{"compound": "free-standing (001) slab of polar orthorhombic (Pca21) Hf0.5Zr0.5O2 with 6 cation layers", "system": "polar axis c, Hf and Zr in alternate planes, at -3% biaxial strain, with 1 × (OH⁻ added on the positive face and H⁺ added on the negative face) per 25 Å² cell", "method": "r2SCAN+rVV10", "remark": "not checked against measurements", "in-plane stress along the cell's 4.89 Å edge (of the equally strained bulk crystal, positive if tensile) [GPa]": -15.29, "in-plane stress perpendicular to the cell's 4.89 Å edge (of the equally strained bulk crystal, positive if tensile) [GPa]": -16.80, "in-plane shear stress magnitude along the cell's 4.89 Å edge (of the equally strained bulk crystal) [GPa]": 0.21, "surface stress along the cell's 4.89 Å edge (positive if tensile) [N/m]": 3.58, "surface stress perpendicular to the cell's 4.89 Å edge (positive if tensile) [N/m]": 0.43, "magnitude of the shear surface stress along the cell's 4.89 Å edge [N/m]": 1.75}